Relaxed structures from a DFT study of an As dangling bond (backed by two Ga and one As) near the interface of Al2O3 on As-terminated GaAs(001)

They can include metastable forms and reference structures, such as a clean host or a free molecule. Learned potentials proposed many of the starting structures, and made any amorphous part.

A reaction's end (Al56As56Ga48H6O78), relaxed in r2SCAN:
244
Lattice="11.3358 0 0 0 11.3358 0 -0.0883 -0.3394 31.3893" pbc="T T T"
H 8.935 2.622 0.057
As 9.955 3.737 0.159
As 3.549 3.565 0.284
As 1.127 6.599 0.295
As 7.504 7.335 0.316
As 0.863 0.418 0.387
H 0.08 5.565 0.633
As 10.299 10.054 0.561
As 4.83 10.168 0.744
As 6.522 0.611 0.904
Ga 8.468 5.356 1.484
Ga 5.34 2.715 1.695
Ga 2.713 5.327 1.719
Ga 11.302 2.5 1.754
Ga 0.019 8.116 1.844
Ga 5.887 8.211 1.895
Ga 2.746 11.044 1.909
Ga 8.545 10.969 2.074
As 7.03 3.969 3.012
As 4.231 6.782 3.079
As 1.357 3.911 3.227
As 9.826 6.716 3.153
As 4.121 1.202 3.289
As 9.912 1.187 3.307
As 1.426 9.52 3.278
As 7.131 9.575 3.468
Ga 5.638 5.359 4.518
Ga 8.398 2.604 4.6
Ga 11.251 5.329 4.6
Ga 2.855 8.107 4.646
Ga 2.734 2.563 4.726
Ga 8.535 8.082 4.741
Ga -0.011 11.002 4.657
Ga 5.588 11.073 4.675
As 7.041 1.144 6.044
As 4.234 3.98 6.03
As 1.386 6.713 6.026
As 1.363 1.085 6.099
As 9.838 3.951 6.055
As 7.02 6.71 6.062
As 4.206 9.593 6.056
As 9.928 9.579 6.079
Ga 8.468 11.019 7.45
Ga 11.257 2.505 7.472
Ga 5.623 2.55 7.461
Ga 2.803 5.344 7.48
Ga 8.44 5.333 7.502
Ga 0.008 8.153 7.465
Ga 5.632 8.18 7.465
Ga 2.795 11.001 7.499
As 4.228 1.109 8.873
As 9.865 1.086 8.898
As 1.369 3.911 8.874
As 7.033 3.921 8.911
As 4.211 6.778 8.89
As 9.89 6.763 8.868
As 1.389 9.564 8.898
As 7.057 9.597 8.87
Ga 2.797 2.504 10.301
Ga 8.449 2.501 10.321
Ga 11.284 5.33 10.29
Ga 5.633 5.369 10.305
Ga 2.8 8.171 10.334
Ga 8.475 8.171 10.292
Ga 5.656 11.038 10.292
Ga 11.285 10.969 10.295
As 1.381 1.047 11.675
As 4.218 3.956 11.7
As 9.833 3.958 11.716
As 1.373 6.718 11.717
As 7.075 6.755 11.729
As 4.232 9.624 11.692
As 9.859 9.571 11.734
As 7.074 1.079 11.755
Ga 11.244 2.458 13.013
Ga 5.675 2.58 13.104
Ga 11.251 8.096 13.115
Ga 5.675 8.231 13.081
Ga 2.823 11.019 13.14
Ga 2.793 5.323 13.165
Ga 8.437 5.344 13.241
Ga 8.482 10.986 13.215
As 1.351 3.777 14.431
As 9.945 1.096 14.538
As 4.248 1.201 14.48
As 4.284 6.823 14.497
As 1.375 9.502 14.455
As 7.029 9.549 14.618
As 7.026 3.901 14.678
As 9.896 6.738 14.665
Ga 11.22 5.043 15.9
Ga 2.826 8.189 15.918
Ga 0.108 10.981 15.902
Ga 5.654 11.148 15.899
Ga 2.788 2.504 15.991
Ga 5.481 5.32 16.024
Ga 8.525 2.437 16.073
Ga 8.531 8.232 16.128
As 1.907 6.078 17.002
As 9.58 10.149 17.146
As 3.705 10.205 17.152
As 1.85 0.615 17.394
As 3.688 4.357 17.435
As 7.033 1.034 17.534
As 10.131 3.582 17.486
As 7.055 6.68 17.504
H 5.935 2.121 17.701
H 1.421 6.314 18.417
Al 8.71 5.197 18.583
Al 10.05 9.823 19.411
Al 4.257 10.24 19.502
O 9.751 6.095 19.683
Al 6.409 7.37 19.729
O 10.917 8.311 19.949
O 5.078 8.707 20.014
O 5.326 0.267 20.093
O 8.198 4.318 20.139
O 8.417 10.109 20.111
O 2.254 7.473 20.23
O 2.587 10.293 20.166
Al 7.281 0.102 20.298
O 2.742 1.97 20.258
Al 1.493 0.553 20.404
O 5.487 3.23 20.412
Al 1.207 9.054 20.387
O 0.076 10.635 20.405
O 8.27 1.579 20.547
O 5.148 6.231 20.469
Al 4.457 1.775 20.576
O 0.273 1.945 20.599
O 0.369 4.615 20.612
Al 3.958 7.527 20.712
Al 7.257 3.046 20.797
O 2.857 4.667 20.805
Al 1.561 5.895 20.782
O 7.762 7.721 20.792
Al 1.548 3.251 20.931
Al 9.899 4.739 20.917
Al 9.611 7.401 20.914
Al 4.604 4.67 21.146
Al 9.997 1.642 21.276
Al 7.888 9.21 21.864
O 9.706 3.249 22.058
O 9.626 8.884 22.139
O 7.221 10.894 22.115
O 9.744 6.034 22.166
O 1.083 9.036 22.162
O 1.791 0.598 22.273
O 4.415 1.686 22.346
O 3.782 7.694 22.445
Al 10.953 10.106 22.378
O 10.155 0.384 22.485
O 1.342 6.354 22.502
O 7.025 2.882 22.57
O 1.494 3.429 22.876
O 4.841 4.473 22.867
O 4.161 10.222 22.927
Al 3.425 0.372 23.017
Al 2.088 7.896 23.018
O 6.697 8.5 23.164
Al 4.957 8.791 23.267
Al 5.476 2.593 23.448
Al 8.576 3.04 23.409
Al 1.359 1.783 23.553
Al 1.329 5.044 23.695
Al 7.521 0.195 23.75
Al 9.525 5.908 23.891
O 8.644 1.523 24.221
O 11.23 10.322 24.178
O 6.014 0.902 24.343
O 8.487 4.482 24.362
O 8.758 7.378 24.439
Al 10.059 0.391 24.517
O 2.758 1.128 24.485
O 8.674 10.386 24.547
O -0.023 1.784 24.589
Al 4.641 5.019 24.608
O 11.107 5.364 24.623
O 2.788 5.583 24.577
O 2.077 8.474 24.672
Al 6.76 7.634 24.821
O 4.947 8.226 24.939
O 5.139 3.322 24.992
O 6.297 5.911 25.027
Al 9.122 8.864 25.337
Al 0.793 9.511 25.396
Al 3.506 8.979 25.802
Al 7.484 4.825 25.863
O 4.238 10.586 25.922
Al 5.609 0.346 25.978
Al 2.86 0.541 26.172
O 7.59 8.479 26.271
O 10.736 8.736 26.28
Al -0.002 1.97 26.366
Al 10.827 5.142 26.448
Al 2.762 6.005 26.365
O 1.903 10.347 26.409
O 10.307 0.506 26.48
O 4.157 4.984 26.486
O 8.989 5.604 26.572
O 4.467 1.51 26.818
O 1.714 1.859 26.809
Al 4.886 3.391 26.793
O 6.987 -0.032 26.882
O 10.652 3.473 26.909
O 1.152 5.617 26.923
O 3.185 7.661 26.962
O 6.631 3.859 27.102
Al 7.728 8.368 27.999
Al 11.114 8.685 28.094
Al 10.314 0.319 28.25
Al 8.817 5.58 28.34
Al 1.791 2.39 28.539
O 3.723 3.115 28.454
O 7.451 6.706 28.525
Al 6.918 0.095 28.595
O 10.554 5.536 28.586
O 9.416 8.613 28.618
Al 4.444 1.351 28.708
O 11.176 1.779 28.7
O 1.034 7.618 28.663
O 0.176 10.345 28.665
O 8.634 3.913 28.849
Al 1.035 5.738 28.839
Al 2.945 7.699 28.752
O 5.109 -0.306 28.942
O 6.215 1.837 28.902
Al 10.537 3.53 28.895
O 8.79 0.027 29.101
O 2.654 0.874 29.062
O 1.044 3.901 29.097
O 2.875 5.896 29.071
Al 6.891 3.484 29.186
O 7.122 9.518 29.222
O 4.821 7.793 29.293
O 5.579 4.916 29.353
O 2.902 9.412 29.398
Al 1.731 10.749 29.541
Al 3.879 4.493 29.622
Al 6.079 6.563 29.725
Al 4.712 9.532 29.744
Al 8.804 9.743 29.937
H 6.792 0.428 30.832
H 6.993 3.394 30.807

A reaction's end (Al56As56Ga48H6O78), relaxed in r2SCAN:
244
Lattice="11.3358 0 0 0 11.3358 0 -0.0883 -0.3394 31.3893" pbc="T T T"
As 9.737 3.512 0.085
As 3.62 3.535 0.277
As 1.148 6.563 0.278
As 7.536 7.297 0.31
As 0.879 0.399 0.386
H 0.084 5.493 0.494
As 10.322 10.027 0.556
As 4.856 10.154 0.744
As 6.555 0.594 0.931
Ga 8.615 5.3 1.435
Ga 11.228 2.523 1.656
Ga 2.712 5.289 1.705
Ga 5.348 2.669 1.796
Ga 0.044 8.078 1.824
Ga 5.908 8.181 1.884
Ga 2.756 11.013 1.898
Ga 8.581 10.954 2.083
As 7.077 3.972 3.008
As 4.247 6.749 3.064
As 9.856 6.694 3.149
As 1.345 3.867 3.189
As 4.112 1.154 3.316
As 9.948 1.173 3.299
As 1.442 9.49 3.27
As 7.153 9.547 3.457
Ga 5.661 5.334 4.508
Ga 8.417 2.578 4.586
Ga 11.281 5.3 4.586
Ga 2.875 8.077 4.633
Ga 0.004 10.982 4.648
Ga 2.722 2.551 4.719
Ga 8.551 8.056 4.735
Ga 5.614 11.037 4.682
As 7.059 1.124 6.04
As 9.856 3.93 6.046
As 4.242 3.959 6.018
As 1.403 6.691 6.021
As 1.373 1.061 6.101
As 7.033 6.689 6.06
As 4.218 9.565 6.055
As 9.943 9.556 6.072
Ga 8.483 10.997 7.444
Ga 5.632 2.529 7.45
Ga 11.267 2.486 7.469
Ga 2.818 5.323 7.475
Ga 8.457 5.311 7.494
Ga 0.023 8.132 7.459
Ga 5.647 8.158 7.464
Ga 2.809 10.981 7.496
As 4.24 1.091 8.871
As 9.875 1.067 8.896
As 1.381 3.893 8.872
As 7.043 3.902 8.904
As 9.901 6.745 8.865
As 4.223 6.758 8.889
As 1.399 9.545 8.896
As 7.069 9.579 8.869
Ga 2.807 2.486 10.298
Ga 8.457 2.484 10.316
Ga 5.644 5.349 10.302
Ga 11.294 5.312 10.286
Ga 2.81 8.154 10.33
Ga 8.486 8.153 10.29
Ga 5.667 11.021 10.289
Ga 11.295 10.952 10.293
As 1.389 1.032 11.676
As 4.226 3.941 11.701
As 9.839 3.944 11.713
As 1.38 6.704 11.716
As 7.083 6.739 11.73
As 4.239 9.61 11.691
As 9.866 9.558 11.735
As 7.081 1.066 11.755
Ga 11.249 2.446 13.012
Ga 5.682 2.566 13.104
Ga 11.257 8.082 13.114
Ga 5.681 8.217 13.079
Ga 2.831 11.004 13.14
Ga 2.797 5.309 13.162
Ga 8.445 5.329 13.241
Ga 8.487 10.976 13.214
As 1.353 3.767 14.434
As 9.948 1.089 14.54
As 4.254 1.189 14.483
As 4.285 6.811 14.498
As 1.377 9.492 14.458
As 7.031 9.54 14.617
As 7.03 3.889 14.682
As 9.901 6.726 14.668
Ga 11.223 5.033 15.905
Ga 2.826 8.177 15.919
Ga 0.108 10.974 15.901
Ga 5.655 11.134 15.904
Ga 2.792 2.494 15.989
Ga 5.482 5.31 16.022
Ga 8.529 2.43 16.08
Ga 8.532 8.223 16.123
As 1.913 6.063 17.01
As 9.575 10.144 17.143
As 3.699 10.198 17.154
As 1.846 0.611 17.394
As 3.695 4.342 17.437
As 7.034 1.023 17.543
As 10.122 3.586 17.501
As 7.045 6.687 17.502
H 5.937 2.11 17.716
H 1.427 6.293 18.427
Al 8.697 5.21 18.585
Al 10.038 9.84 19.41
Al 4.242 10.259 19.502
O 9.737 6.113 19.685
Al 6.397 7.392 19.722
O 10.902 8.329 19.956
O 5.069 8.731 20.019
O 5.308 0.288 20.092
O 8.183 4.34 20.149
O 8.409 10.132 20.118
O 2.238 7.494 20.23
O 2.574 10.311 20.174
Al 7.268 0.126 20.281
O 2.725 1.988 20.259
Al 1.476 0.571 20.402
O 5.475 3.247 20.418
Al 1.192 9.074 20.391
O 0.061 10.653 20.409
O 5.13 6.255 20.452
O 8.253 1.603 20.558
Al 4.44 1.794 20.571
O 0.256 1.963 20.601
O 0.354 4.631 20.616
Al 3.944 7.55 20.706
Al 7.242 3.069 20.81
O 2.841 4.684 20.802
Al 1.546 5.912 20.775
O 7.748 7.744 20.79
Al 1.532 3.267 20.933
Al 9.886 4.758 20.918
Al 9.596 7.421 20.914
Al 4.591 4.696 21.132
Al 9.982 1.662 21.281
Al 7.874 9.238 21.858
O 9.693 3.271 22.065
O 9.609 8.904 22.147
O 7.205 10.92 22.113
O 9.737 6.056 22.167
O 1.066 9.055 22.168
O 1.77 0.616 22.276
O 4.395 1.7 22.343
O 3.767 7.713 22.441
Al 10.937 10.127 22.383
O 10.142 0.406 22.494
O 1.325 6.368 22.499
O 7.008 2.909 22.588
O 1.481 3.441 22.879
O 4.843 4.528 22.851
O 4.148 10.242 22.941
Al 3.402 0.387 23.015
Al 2.072 7.91 23.016
O 6.684 8.522 23.164
Al 4.942 8.807 23.264
Al 5.447 2.606 23.442
Al 8.567 3.063 23.416
Al 1.341 1.797 23.562
Al 7.511 0.223 23.746
Al 1.311 5.057 23.691
Al 9.533 5.934 23.89
O 8.633 1.548 24.231
O 11.212 10.34 24.186
O 6.01 0.935 24.357
O 8.491 4.51 24.37
Al 10.046 0.412 24.531
O 2.738 1.129 24.491
O 8.751 7.389 24.455
O -0.038 1.807 24.604
Al 4.603 5.056 24.587
O 11.098 5.367 24.636
O 2.757 5.606 24.582
O 8.658 10.413 24.556
O 2.06 8.483 24.672
Al 6.741 7.661 24.817
O 4.969 3.322 24.95
O 4.928 8.234 24.934
O 6.286 5.93 25.023
Al 9.114 8.887 25.337
Al 0.779 9.522 25.398
Al 7.499 4.889 25.844
Al 3.488 8.996 25.803
O 4.243 10.592 25.938
Al 5.607 0.36 25.988
Al 2.85 0.545 26.179
O 7.57 8.515 26.263
O 10.726 8.752 26.285
Al -0.02 1.991 26.384
Al 2.729 6.03 26.375
O 1.904 10.35 26.401
O 10.301 0.522 26.502
O 4.144 5.033 26.482
Al 10.819 5.12 26.464
O 8.993 5.62 26.614
Al 4.742 3.385 26.727
O 4.455 1.512 26.826
O 1.705 1.874 26.813
O 6.984 0.034 26.915
O 10.617 3.472 26.959
O 6.563 3.835 26.976
O 1.126 5.621 26.953
O 3.167 7.68 26.964
Al 7.71 8.4 27.99
Al 11.112 8.691 28.103
Al 10.326 0.326 28.274
O 3.748 3.145 28.42
Al 8.834 5.65 28.395
O 7.422 6.735 28.494
Al 6.936 0.125 28.63
Al 1.733 2.367 28.558
O 9.405 8.607 28.616
Al 4.439 1.386 28.73
O 11.203 1.78 28.73
O 10.549 5.514 28.686
O 1.035 7.626 28.675
O 0.187 10.348 28.665
Al 6.809 3.568 28.766
Al 2.955 7.712 28.758
O 6.228 1.913 28.947
O 8.488 4.015 28.896
Al 1.041 5.746 28.889
O 5.133 -0.25 28.985
O 8.797 0.02 29.11
O 2.658 0.887 29.061
Al 10.554 3.545 29.076
O 1.076 3.904 29.135
O 2.901 5.902 29.059
O 7.108 9.535 29.224
O 4.835 7.795 29.292
O 5.63 4.881 29.352
O 2.934 9.43 29.379
Al 3.886 4.492 29.62
Al 1.744 10.748 29.555
Al 6.096 6.572 29.734
Al 4.747 9.547 29.743
Al 8.799 9.733 29.957
H 6.827 0.445 30.86
H 7.204 3.222 31.078
H 6.483 3.458 31.058

A reaction's end (Al56As56Ga48H6O78), relaxed in r2SCAN:
244
Lattice="11.3358 0 0 0 11.3358 0 -0.0883 -0.3394 31.3893" pbc="T T T"
As 1.645 6.969 0.1
As 10.18 4.005 0.196
As 3.616 3.525 0.26
H 11.269 5.066 0.346
As 7.513 7.311 0.334
As 0.862 0.389 0.382
As 10.314 10.006 0.557
As 4.826 10.13 0.753
As 6.529 0.564 0.933
Ga 2.712 5.382 1.584
Ga 8.545 5.411 1.58
Ga 11.302 2.467 1.726
Ga 0.188 8.025 1.681
Ga 5.332 2.661 1.784
Ga 5.873 8.176 1.91
Ga 2.746 10.997 1.907
Ga 8.568 10.921 2.074
As 7.065 3.957 3.025
As 4.253 6.727 3.082
As 9.949 6.75 3.131
As 1.401 3.914 3.151
As 4.114 1.153 3.314
As 9.921 1.166 3.287
As 1.428 9.481 3.263
As 7.151 9.537 3.464
Ga 5.676 5.357 4.531
Ga 8.43 2.589 4.601
Ga 11.307 5.298 4.573
Ga 2.886 8.087 4.622
Ga 0.027 10.989 4.637
Ga 2.75 2.586 4.703
Ga 8.603 8.082 4.724
Ga 5.624 11.043 4.684
As 7.07 1.129 6.044
As 9.88 3.94 6.042
As 4.267 3.968 6.028
As 1.419 6.697 6.015
As 1.391 1.089 6.079
As 7.082 6.704 6.051
As 4.23 9.569 6.052
As 9.964 9.584 6.078
Ga 5.647 2.534 7.459
Ga 11.287 2.494 7.466
Ga 2.832 5.333 7.475
Ga 8.481 5.319 7.495
Ga 0.04 8.139 7.453
Ga 5.673 8.165 7.452
Ga 2.82 10.995 7.482
Ga 8.496 11.009 7.452
As 4.251 1.095 8.87
As 9.893 1.078 8.897
As 1.397 3.901 8.871
As 7.063 3.91 8.902
As 4.246 6.766 8.882
As 9.921 6.753 8.865
As 1.416 9.556 8.887
As 7.083 9.585 8.869
Ga 2.821 2.492 10.298
Ga 8.473 2.492 10.318
Ga -0.024 5.319 10.287
Ga 5.66 5.355 10.3
Ga 2.829 8.162 10.322
Ga 8.501 8.158 10.289
Ga -0.025 10.956 10.29
Ga 5.679 11.024 10.289
As 1.403 1.037 11.675
As 4.241 3.945 11.698
As 9.856 3.95 11.715
As 1.399 6.711 11.713
As 7.099 6.743 11.728
As 4.254 9.614 11.692
As 9.881 9.562 11.733
As 7.096 1.07 11.752
Ga 11.263 2.448 13.012
Ga 5.695 2.567 13.104
Ga 11.272 8.085 13.112
Ga 5.695 8.219 13.078
Ga 2.843 11.008 13.14
Ga 2.812 5.313 13.161
Ga 8.458 5.332 13.242
Ga 8.5 10.977 13.213
As 1.367 3.769 14.433
As 9.961 1.089 14.54
As 4.267 1.191 14.484
As 4.301 6.813 14.496
As 1.39 9.494 14.456
As 7.044 9.541 14.617
As 7.043 3.89 14.681
As 9.914 6.729 14.668
Ga 11.235 5.034 15.906
Ga 2.838 8.176 15.914
Ga 0.121 10.973 15.902
Ga 5.666 11.133 15.905
Ga 2.804 2.495 15.991
Ga 5.493 5.309 16.022
Ga 8.54 2.427 16.079
Ga 8.543 8.223 16.126
As 1.923 6.069 17.005
As 9.589 10.143 17.147
As 3.71 10.195 17.155
As 1.859 0.609 17.396
As 3.704 4.346 17.438
As 7.046 1.02 17.544
As 10.135 3.582 17.498
As 7.054 6.68 17.504
H 5.948 2.107 17.717
H 1.446 6.313 18.42
Al 8.703 5.195 18.585
Al 10.045 9.827 19.414
Al 4.245 10.242 19.505
O 9.744 6.095 19.685
Al 6.397 7.373 19.726
O 10.907 8.313 19.958
O 5.069 8.711 20.022
O 5.312 0.272 20.093
O 8.187 4.322 20.148
O 8.414 10.117 20.119
O 2.239 7.47 20.248
O 2.577 10.291 20.178
Al 7.27 0.108 20.288
O 2.726 1.972 20.267
Al 1.481 0.554 20.413
O 5.476 3.232 20.427
Al 1.197 9.053 20.401
O 0.066 10.636 20.42
O 5.135 6.237 20.466
O 8.255 1.585 20.563
Al 4.442 1.776 20.576
O 0.26 1.948 20.614
O 0.361 4.618 20.635
Al 3.947 7.532 20.719
Al 7.244 3.052 20.811
O 2.847 4.665 20.818
Al 1.554 5.894 20.815
O 7.752 7.727 20.789
Al 1.538 3.252 20.95
Al 9.891 4.74 20.919
Al 9.599 7.404 20.912
Al 4.595 4.679 21.149
Al 9.983 1.643 21.285
Al 7.879 9.218 21.859
O 9.692 3.252 22.066
O 9.613 8.883 22.148
O 7.205 10.898 22.115
O 9.742 6.04 22.165
O 1.07 9.033 22.178
O 1.774 0.598 22.285
O 4.394 1.679 22.347
Al 10.94 10.106 22.387
O 10.138 0.384 22.496
O 1.348 6.35 22.539
O 3.772 7.697 22.455
O 7.005 2.89 22.59
O 1.491 3.429 22.901
O 4.836 4.506 22.869
O 4.164 10.225 22.937
Al 3.407 0.364 23.026
Al 2.082 7.904 23.041
O 6.693 8.498 23.165
Al 4.953 8.789 23.27
Al 5.442 2.592 23.441
Al 8.566 3.038 23.415
Al 1.347 1.78 23.572
Al 1.334 5.042 23.738
Al 7.501 0.196 23.752
Al 9.537 5.911 23.885
O 8.624 1.523 24.23
O 11.208 10.319 24.187
O 5.996 0.896 24.363
O 8.499 4.486 24.368
Al 10.039 0.387 24.523
O 2.738 1.106 24.501
O 8.751 7.362 24.456
O -0.044 1.785 24.601
Al 4.592 5.032 24.616
O 11.094 5.346 24.64
O 8.651 10.386 24.556
O 2.763 5.58 24.656
O 2.082 8.501 24.692
Al 6.756 7.626 24.814
O 4.949 8.202 24.938
O 4.968 3.288 24.955
O 6.291 5.899 25.024
Al 9.113 8.863 25.339
Al 0.781 9.522 25.412
Al 7.501 4.857 25.835
Al 3.52 8.92 25.823
O 4.204 10.544 25.948
Al 5.581 0.304 25.985
Al 2.826 0.52 26.191
O 7.574 8.475 26.269
O 10.718 8.735 26.28
Al -0.03 1.966 26.377
O 1.828 10.391 26.449
O 10.279 0.506 26.496
O 4.19 4.992 26.506
Al 10.814 5.109 26.459
Al 2.753 5.97 26.508
O 8.981 5.59 26.623
Al 4.753 3.334 26.727
O 4.447 1.466 26.829
O 1.691 1.877 26.814
O 6.957 -0.022 26.915
O 10.597 3.452 26.953
O 6.584 3.787 26.968
O 1.105 5.58 26.966
O 3.176 7.657 27.012
Al 7.705 8.36 27.997
Al 11.101 8.669 28.093
Al 10.302 0.297 28.263
O 3.756 3.102 28.412
Al 8.82 5.609 28.402
O 7.417 6.697 28.521
Al 6.918 0.076 28.631
Al 1.729 2.346 28.557
O 1.014 7.596 28.646
O 9.397 8.581 28.615
Al 4.431 1.351 28.737
O 11.16 1.759 28.727
Al 6.825 3.52 28.745
O 10.53 5.481 28.691
O 0.154 10.325 28.681
Al 2.918 7.673 28.838
O 8.518 3.942 28.895
Al 1.022 5.717 28.939
O 2.914 5.816 28.906
O 5.124 -0.282 29.004
O 6.228 1.877 28.951
Al 10.537 3.523 28.954
O 8.778 0.008 29.116
O 2.641 0.867 29.058
O 1.047 3.865 29.127
O 7.107 9.503 29.224
O 4.82 7.754 29.333
O 2.924 9.43 29.349
O 5.665 4.824 29.378
Al 1.726 10.725 29.538
Al 3.902 4.457 29.593
Al 6.086 6.535 29.762
Al 4.713 9.514 29.752
Al 8.799 9.712 29.952
H 6.799 0.403 30.86
H 6.728 3.168 31.126
H 7.473 3.241 31.067

A reaction's end (Al56As56Ga48H6O78), relaxed in r2SCAN:
244
Lattice="11.3358 0 0 0 11.3358 0 -0.0883 -0.3394 31.3893" pbc="T T T"
As 9.738 3.511 0.085
As 3.621 3.533 0.276
As 1.149 6.561 0.28
As 7.536 7.296 0.312
As 0.879 0.399 0.388
H 0.085 5.492 0.495
As 10.321 10.027 0.557
As 4.854 10.153 0.746
As 6.554 0.592 0.933
Ga 8.615 5.299 1.435
Ga 11.228 2.522 1.656
Ga 2.713 5.286 1.706
Ga 5.347 2.668 1.796
Ga 0.044 8.076 1.824
Ga 5.907 8.18 1.886
Ga 2.755 11.011 1.9
Ga 8.58 10.952 2.084
As 7.077 3.97 3.009
As 4.246 6.747 3.065
As 9.855 6.692 3.149
As 1.345 3.865 3.19
As 4.111 1.153 3.317
As 9.948 1.172 3.3
As 1.44 9.488 3.271
As 7.152 9.545 3.458
Ga 5.66 5.332 4.509
Ga 8.417 2.576 4.587
Ga 11.281 5.298 4.587
Ga 2.874 8.075 4.634
Ga 0.003 10.981 4.649
Ga 2.721 2.549 4.72
Ga 8.551 8.054 4.736
Ga 5.612 11.035 4.683
As 7.058 1.122 6.041
As 9.856 3.928 6.047
As 4.241 3.957 6.019
As 1.402 6.689 6.022
As 1.372 1.06 6.102
As 7.032 6.687 6.061
As 4.218 9.563 6.056
As 9.942 9.554 6.073
Ga 8.482 10.995 7.445
Ga 5.631 2.527 7.451
Ga 11.266 2.484 7.47
Ga 2.817 5.321 7.476
Ga 8.456 5.309 7.494
Ga 0.022 8.13 7.46
Ga 5.646 8.156 7.465
Ga 2.809 10.979 7.497
As 4.239 1.09 8.872
As 9.874 1.066 8.898
As 1.38 3.891 8.873
As 7.042 3.9 8.905
As 9.9 6.743 8.866
As 4.222 6.756 8.89
As 1.398 9.544 8.896
As 7.068 9.577 8.87
Ga 2.806 2.485 10.299
Ga 8.456 2.483 10.317
Ga 5.644 5.348 10.303
Ga 11.293 5.311 10.287
Ga 2.809 8.152 10.331
Ga 8.485 8.152 10.291
Ga 5.667 11.019 10.29
Ga 11.295 10.95 10.293
As 1.388 1.031 11.677
As 4.225 3.939 11.702
As 9.839 3.942 11.715
As 1.38 6.702 11.717
As 7.082 6.737 11.731
As 4.239 9.608 11.692
As 9.865 9.556 11.736
As 7.081 1.065 11.756
Ga 11.249 2.445 13.012
Ga 5.682 2.564 13.105
Ga 11.257 8.081 13.114
Ga 5.68 8.216 13.08
Ga 2.831 11.003 13.14
Ga 2.797 5.308 13.163
Ga 8.445 5.327 13.242
Ga 8.487 10.974 13.215
As 1.352 3.765 14.435
As 9.947 1.088 14.541
As 4.254 1.187 14.484
As 4.285 6.81 14.498
As 1.377 9.49 14.458
As 7.031 9.539 14.618
As 7.03 3.888 14.684
As 9.901 6.725 14.669
Ga 11.222 5.032 15.907
Ga 2.826 8.175 15.919
Ga 0.108 10.972 15.901
Ga 5.655 11.132 15.905
Ga 2.793 2.493 15.989
Ga 5.482 5.309 16.023
Ga 8.53 2.429 16.082
Ga 8.532 8.222 16.124
As 1.913 6.062 17.01
As 9.576 10.142 17.144
As 3.699 10.196 17.155
As 1.847 0.61 17.393
As 3.695 4.341 17.438
As 7.036 1.02 17.544
As 10.122 3.586 17.503
As 7.044 6.687 17.503
H 5.938 2.106 17.719
H 1.428 6.293 18.428
Al 8.697 5.211 18.586
Al 10.039 9.842 19.412
Al 4.243 10.261 19.503
O 9.737 6.115 19.686
Al 6.397 7.394 19.724
O 10.903 8.33 19.958
O 5.07 8.733 20.02
O 5.308 0.29 20.093
O 8.41 10.134 20.119
O 8.183 4.342 20.15
O 2.239 7.497 20.232
O 2.575 10.313 20.176
Al 7.268 0.128 20.282
O 2.725 1.99 20.261
Al 1.477 0.572 20.404
O 5.475 3.249 20.419
Al 1.193 9.076 20.393
O 0.061 10.655 20.411
O 5.13 6.257 20.453
O 8.253 1.605 20.559
Al 4.44 1.796 20.572
O 0.256 1.965 20.602
O 0.354 4.633 20.617
Al 3.944 7.552 20.707
Al 7.242 3.071 20.811
O 2.842 4.686 20.803
Al 1.546 5.914 20.776
O 7.748 7.746 20.791
Al 1.532 3.27 20.934
Al 9.886 4.76 20.919
Al 9.596 7.423 20.915
Al 4.591 4.698 21.133
Al 9.982 1.664 21.282
Al 7.875 9.24 21.859
O 9.693 3.273 22.066
O 9.61 8.906 22.149
O 7.205 10.922 22.114
O 9.738 6.058 22.168
O 1.067 9.057 22.169
O 1.77 0.618 22.277
O 4.395 1.702 22.344
O 3.767 7.715 22.442
Al 10.938 10.129 22.384
O 10.142 0.408 22.495
O 1.326 6.37 22.5
O 7.008 2.912 22.59
O 1.481 3.444 22.881
O 4.843 4.531 22.852
O 4.148 10.244 22.943
Al 3.402 0.389 23.016
Al 2.073 7.912 23.017
O 6.685 8.524 23.165
Al 4.943 8.809 23.265
Al 5.447 2.608 23.443
Al 8.567 3.065 23.417
Al 1.342 1.799 23.564
Al 7.512 0.225 23.747
Al 1.311 5.06 23.693
Al 9.533 5.937 23.891
O 8.633 1.551 24.232
O 11.212 10.342 24.188
O 6.01 0.938 24.358
O 8.492 4.513 24.371
Al 10.046 0.414 24.532
O 2.738 1.131 24.492
O 8.752 7.392 24.456
O -0.038 1.809 24.605
Al 4.603 5.059 24.588
O 11.098 5.369 24.637
O 2.758 5.609 24.583
O 8.658 10.415 24.557
O 2.06 8.486 24.673
Al 6.741 7.664 24.818
O 4.928 8.237 24.936
O 4.967 3.324 24.951
O 6.286 5.932 25.023
Al 9.114 8.889 25.339
Al 0.78 9.524 25.399
Al 7.5 4.891 25.845
Al 3.488 8.998 25.804
O 4.244 10.594 25.939
Al 5.607 0.362 25.99
Al 2.851 0.548 26.18
O 7.57 8.517 26.264
O 10.726 8.754 26.286
Al -0.02 1.994 26.385
Al 2.73 6.033 26.376
O 1.904 10.352 26.403
O 10.301 0.524 26.503
O 4.145 5.036 26.482
Al 10.818 5.123 26.466
O 8.993 5.623 26.615
Al 4.742 3.388 26.728
O 4.454 1.515 26.827
O 1.705 1.877 26.814
O 6.984 0.036 26.916
O 10.617 3.474 26.96
O 6.563 3.837 26.976
O 1.127 5.624 26.954
O 3.167 7.683 26.966
Al 7.71 8.403 27.991
Al 11.112 8.694 28.105
Al 10.326 0.329 28.275
O 3.748 3.148 28.42
Al 8.834 5.653 28.397
O 7.422 6.738 28.495
Al 6.935 0.128 28.632
Al 1.733 2.369 28.559
O 9.405 8.61 28.617
Al 4.439 1.389 28.732
O 11.204 1.783 28.731
O 10.549 5.516 28.686
O 1.035 7.628 28.676
O 0.187 10.35 28.666
Al 6.809 3.571 28.766
Al 2.955 7.715 28.76
O 6.227 1.916 28.948
O 8.488 4.019 28.898
Al 1.042 5.749 28.89
O 5.133 -0.248 28.987
O 8.797 0.023 29.111
O 2.658 0.89 29.061
Al 10.554 3.548 29.076
O 1.076 3.907 29.135
O 2.901 5.905 29.06
O 7.108 9.538 29.225
O 4.836 7.797 29.293
O 5.63 4.883 29.353
O 2.934 9.433 29.38
Al 3.886 4.495 29.622
Al 1.744 10.751 29.557
Al 6.097 6.574 29.735
Al 4.746 9.55 29.745
Al 8.799 9.736 29.958
H 6.825 0.446 30.862
H 7.208 3.217 31.078
H 6.486 3.455 31.06
